Calculated properties

r2SCAN+rVV10 gives CaBaTl2Cl6 (space group P21/c, no. 14) a mean Tl Bader volume of 31.7 Å³, a mean Ba Bader volume of 27.0 Å³, a mean Ca Bader volume of 13.0 Å³ and a mean Cl Bader volume of 34.5 Å³.

DFT (r2SCAN) predicts that ZrIn3S6 (space group P21/m, no. 11) has a mean In Bader volume of 19.2 Å³, a mean Zr Bader volume of 12.9 Å³ and a mean S Bader volume of 27.3 Å³.

DFT (r2SCAN) predicts that Cu4Zr3Ge6 (space group I4/mmm, no. 139) has a mean Zr Bader volume of 14.6 Å³, a mean Cu Bader volume of 12.8 Å³ and a mean Ge Bader volume of 18.9 Å³.

r2SCAN+rVV10 gives C10H15ClN4O4 (space group P21, no. 4) a mean C Bader volume of 7.4 Å³, a mean H Bader volume of 5.8 Å³, a mean O Bader volume of 14.8 Å³, a mean N Bader volume of 11.0 Å³ and a mean Cl Bader volume of 30.3 Å³.

r2SCAN+rVV10 gives IrSbSe4 (space group C2/m, no. 12) a mean Ir Bader volume of 17.4 Å³, a mean Sb Bader volume of 18.6 Å³ and a mean Se Bader volume of 26.8 Å³.

DFT (r2SCAN) predicts that Ca2LiIO6 (space group P21/c, no. 14) has a mean Li Bader volume of 3.1 Å³, a mean Ca Bader volume of 11.6 Å³, a mean I Bader volume of 8.1 Å³ and a mean O Bader volume of 13.8 Å³.

r2SCAN+U predicts that Mn3CaTl4F12 (space group Im-3m, no. 229) has a mean Tl Bader volume of 26.7 Å³, a mean Ca Bader volume of 10.9 Å³, a mean Mn Bader volume of 9.7 Å³ and a mean F Bader volume of 14.1 Å³.

r2SCAN+rVV10 gives Cm2AsSe (space group R-3m, no. 166) a mean Bader volume per curium atom of 21.0 Å³, a mean As Bader volume of 29.9 Å³ and a mean Se Bader volume of 29.7 Å³.

r2SCAN+rVV10 predicts that PaSc3Tl3S8 (space group R-3m, no. 166) has a mean Tl Bader volume of 29.8 Å³, a mean Sc Bader volume of 10.3 Å³, a mean Pa Bader volume of 19.4 Å³ and a mean S Bader volume of 29.0 Å³.

DFT (r2SCAN) gives GaMn3 (space group Fm-3m, no. 225) a mean Mn Bader volume of 13.7 Å³ and a mean Ga Bader volume of 17.3 Å³.

DFT (r2SCAN) gives Y3ZnSi2 (space group Pnma) a mean Y Bader volume of 17.6 Å³, a mean Zn Bader volume of 20.8 Å³ and a mean Si Bader volume of 31.3 Å³.

DFT (r2SCAN) gives TaLu3O7 (space group C2221, no. 20) a mean Lu Bader volume of 12.0 Å³, a mean Ta Bader volume of 8.9 Å³ and a mean O Bader volume of 13.6 Å³.

DFT (r2SCAN) predicts that ScAuSrS3 (space group Pnma, no. 62) has a mean Sr Bader volume of 18.4 Å³, a mean Au Bader volume of 20.6 Å³, a mean Sc Bader volume of 10.2 Å³ and a mean S Bader volume of 27.0 Å³.

r2SCAN+rVV10 predicts that NbAt2Cl2 (space group Immm, no. 71) has a mean Nb Bader volume of 14.5 Å³, a mean At Bader volume of 41.6 Å³ and a mean Cl Bader volume of 29.2 Å³.

DFT (r2SCAN) gives NaAl(CO3)(OH)2 (space group Imma, no. 74) a mean Na Bader volume of 9.0 Å³, a mean Al Bader volume of 3.1 Å³, a mean H Bader volume of 1.6 Å³, a mean C Bader volume of 3.2 Å³ and a mean O Bader volume of 15.6 Å³.

DFT (r2SCAN) gives In2Ga5 (space group C2/m) a mean In Bader volume of 24.4 Å³ and a mean Ga Bader volume of 19.7 Å³.

DFT (r2SCAN) predicts that Sc2TiAl (space group P4/mmm) has a mean Sc Bader volume of 13.8 Å³, a mean Ti Bader volume of 21.9 Å³ and a mean Al Bader volume of 31.4 Å³.

DFT (r2SCAN) gives Bi2(SO4)(TeO3)2 (space group C2/c) a mean Bi Bader volume of 18.2 Å³, a mean Te Bader volume of 18.1 Å³, a mean S Bader volume of 3.6 Å³ and a mean O Bader volume of 14.8 Å³.

DFT (r2SCAN) predicts that Fe4WMg (space group F-43m, no. 216) has a mean Mg Bader volume of 5.1 Å³, a mean W Bader volume of 20.0 Å³ and a mean Fe Bader volume of 13.3 Å³.

DFT (r2SCAN) predicts that GaAuAg (space group P-6m2, no. 187) has a mean Ag Bader volume of 16.7 Å³, a mean Au Bader volume of 20.3 Å³ and a mean Ga Bader volume of 14.6 Å³.

DFT (r2SCAN) gives RuAs3O9 (space group P-1, no. 2) a mean Ru Bader volume of 11.9 Å³, a mean As Bader volume of 8.1 Å³ and a mean O Bader volume of 16.1 Å³.

r2SCAN+U gives Cr10Ni3O18 (space group P-3, no. 147) a mean Ni Bader volume of 8.4 Å³, a mean Cr Bader volume of 7.6 Å³ and a mean O Bader volume of 11.0 Å³.

r2SCAN+rVV10 predicts that FeK3As2 (space group Ibam, no. 72) has a mean K Bader volume of 24.3 Å³, a mean Fe Bader volume of 14.6 Å³ and a mean As Bader volume of 45.1 Å³.

DFT (r2SCAN) predicts that MgGa2F6 (space group C2/c) has a mean Mg Bader volume of 4.6 Å³, a mean Ga Bader volume of 12.5 Å³ and a mean F Bader volume of 14.2 Å³.